We ran PBEsol+DMFT on Ag1 Cl6 Li1 Mn1 Pb1 (space group R3, #146) and found that its calculated VBM–CBM gap is 3.99 eV.

When a Pb_{Mg} center in Ge1 In1 Mg2 Sr1 (space group I4mm, #107) (1-in-10 replacement) is calculated with r2SCAN+SOC, the D(E) averaged from about 0.4 eV below to about 0.4 eV above E_F is 0.324 states/eV per atom.

We ran PBEsol on Fe2 Mn1 Ni2 (0001) (space group R3̄m, #166) (film 8.0 angstroms in thickness) and found that its D(E) averaged from about 0.2 eV below to about 0.2 eV above E_F is 1.517 states/eV per atom, its spin polarization near the Fermi level is -12.77 % and its largest local spin magnetic moment μ_spin is 2.607 μ_B.

When La2 Sb2 Y1 (space group P4/mbm, #127) is calculated with HSE12+SOC, the calculated VBM–CBM gap is 0.00 eV.

We ran mBEEF on B1 Ba4 O7 (space group P1, #1) (dopants far apart) and found that its M_tot per cell is 2 μ_B and its largest local spin magnetic moment μ_spin is 0.126 μ_B.

We ran r2SCAN on Ca1 Y2 Zn2 (space group P4/mbm, #127) and found that its a is 8.264 angstrom, its unit-cell parameter c is 3.819 angstrom, its crystal density is 4.440 g/cm³, its mean NN distance is 3.111 angstrom and its separation of the closest pair of atoms is 3.082 angstrom.

We ran PBEsol on Co4 Fe4 Ni5 (100) (space group I4/m, #87) (film 13.4 angstroms in thickness) and found that its magnetic moment is 1.61 μB per atom.

We ran OFR2 on Co2 F6 Fe1 (space group P3̄1m, #162) and found that its largest local spin magnetic moment μ_spin is 3.728 μ_B.

When an Y_{Nb} center in 1T-NbSe₂ (space group P3̄m1, #164) (1-in-9 replacement) is calculated with PET-OMat-S (machine-learned potential) (remark: doubtful: it includes the strain energy of another functional's geometry), the substitution energy E_sub is -1.20 eV.

When Br5 Fr2 Nb1 Se1 (100) (space group I4mm, #107) (film 3.8 angstroms in thickness) is calculated with HSE12, the calculated E_g^dir is 2.999 eV.

We ran HSE06 on a Zr_{Zn} center in C1 N2 Zn1 (space group C2, #5) (1-in-8 replacement) (remark: doubtful: it includes the strain energy of another functional's geometry) and found that its substitution energy E_sub is -0.36 eV.

We ran DD-RSH-CAM on a Sn_{Ga} center in Ga1 P1 Se4 (space group P4̄2c, #112) (1-in-4 replacement) and found that its calculated E_LUMO − E_HOMO is 0.940 eV, its M_tot per cell is 1 μ_B and its largest local spin magnetic moment μ_spin is 0.155 μ_B.